1. MnGa2 in P4/mmm: r2SCAN+rVV10 maximum on-site magnetic moment 2.64 μB, magnetisation μ_0M 0.00 T, magnitude of the spin polarization at the Fermi level 0.0 %, ferromagnetic stabilization energy relative to the lowest competing magnetic order -27 meV per magnetic atom
2. V7O15 in P1: HSE06 E_f -2.52 eV/atom
3. LuMgO2F in P63/mmc: HSE06 calculated minimum direct band gap 5.22 eV, D_calc 6.65 g cm⁻³, ΔE vs. competing phases 86 meV per atom
4. NiB2 in P6/mmm: r²SCAN calculated band gap 0.00 eV
5. Cs2MgH4 in I4/mmm: HSE06 calculated band gap 2.49 eV
6. MnO2 in Pbca: r²SCAN E_f -1.97 eV/atom; vs observed: MnO2 (pyrolusite, β, P42/mnm): formation enthalpy -520.03 kJ/mol
7. NaLi2AlH6 in P21: r²SCAN atomic volume 9.1 Å³/atom
8. Ti4WSi3 in I4/mcm: r²SCAN D_calc 6.31 g cm⁻³, ΔE vs. competing phases 14 meV per atom, cohesion energy 5.81 eV/atom, density of states at the Fermi level 0.65 per eV per atom
9. PbSnF8 in C2/c: r2SCAN+rVV10 D_calc 6.25 g cm⁻³, ΔE vs. competing phases 42 meV per atom, cohesion energy 3.71 eV/atom
10. KVMoO6 in Cm: G0W0 with the Bethe-Salpeter equation (from r2SCAN) calculated E_g^opt (G0W0+BSE) 3.20 eV, lowest direct exciton energy (G0W0+BSE) 3.25 eV, calculated binding energy of the exciton associated with the optical gap 1.71 eV
11. CrSi2O5 in Imma: r2SCAN+U calculated minimum direct band gap 3.67 eV
12. Cs2PdI3Cl in Amm2: HSE06 calculated band gap 1.96 eV
13. RbCH4(HF2) in Cmc21: r2SCAN+D3 E_f -1.21 eV/atom
14. Tl3TaS4 in I-42d: HSE06 calculated minimum direct band gap 3.14 eV; vs observed: Tl3TaS4 (I-43m): optical gap 2.6 eV (optical transmittance edge)
15. ScGeSi in Cmcm: r2SCAN+rVV10 calculated band gap 0.00 eV
16. RbPd3TlPb4 in P6/mmm: r²SCAN atomic volume 28.6 Å³/atom
17. TiAuB in Cmcm: r²SCAN calculated band gap 0.00 eV
18. Rb3CdAsBr2 in R3m: r²SCAN total magnetic moment per atom 0.00 μ_B/atom
19. wurtzite HgTe in P63mc: r2SCAN+rVV10 E_f -0.15 eV/atom; vs observed: HgTe (F-43m): formation enthalpy -7.6 kcal/mol (298 K)
20. Li7RuO6 in R3: r²SCAN maximum on-site magnetic moment 1.59 μB, magnetisation μ_0M 0.00 T, ferromagnetic stabilization energy relative to the lowest competing magnetic order -14 meV per magnetic atom
21. FeSBr in Pca21: r2SCAN+rVV10 atomic volume 25.2 Å³/atom
22. YScH4 in P4/mmm: r²SCAN D_calc 3.69 g cm⁻³, ΔE vs. competing phases 19 meV per atom, cohesion energy 3.67 eV/atom, density of states at the Fermi level 0.22 per eV per atom
23. Be3MnN4 in Pmn21: PBE maximum on-site magnetic moment 0.86 μB, magnetisation μ_0M 0.18 T, magnitude of the spin polarization at the Fermi level 100 %, ferromagnetic stabilization energy relative to the lowest competing magnetic order 27.1 meV per magnetic atom
24. HoCo3B2 in P6/mmm: r²SCAN D_calc 9.48 g cm⁻³, ΔE vs. competing phases 17 meV per atom, density of states at the Fermi level 0.32 per eV per atom